DFT results

Task: estimate the hybrid DFT (HSE06) result for Na5InCl8 (Cmmm).
Answer: calculated lowest direct bandgap 5.25 eV and calculated SOC-corrected band gap 5.17 eV

Task: estimate the hybrid DFT (HSE06) result for Cs2NaAlSb2 (Ibam).
Answer: calculated lowest direct bandgap 1.87 eV, calculated SOC-corrected band gap 1.60 eV and calculated lowest direct bandgap including spin-orbit interaction 1.68 eV

Task: estimate the hybrid DFT (HSE06) result for Ba2Pa2O7 (Imma).
Answer: calculated lowest direct bandgap 5.02 eV, calculated SOC-corrected band gap 4.49 eV and calculated lowest direct bandgap including spin-orbit interaction 4.63 eV

Task: estimate the hybrid DFT (HSE06) result for HfSiTe4 (Cmc21).
Answer: calculated lowest direct bandgap 0.90 eV, calculated SOC-corrected band gap 0.74 eV and calculated lowest direct bandgap including spin-orbit interaction 0.80 eV

Q: What does hybrid DFT (HSE06) give for KSnCl2F (P21/m)?
A: The calculated lowest direct bandgap is 4.26 eV, the calculated SOC-corrected band gap is 3.93 eV and the calculated lowest direct bandgap including spin-orbit interaction is 4.23 eV.

Q: What does hybrid DFT (HSE06) give for MnF5 (P21)?
A: The calculated lowest direct bandgap is 2.19 eV.

Q: What does hybrid DFT (HSE06) give for Ba3Ca3Mo2N8 (P212121)?
A: The calculated lowest direct bandgap is 3.30 eV and the calculated SOC-corrected band gap is 3.29 eV.

Q: What does hybrid DFT (HSE06) give for double perovskite LiSm2IrO6 (remark: 4f levels left out)?
A: The calculated lowest direct bandgap is 1.52 eV.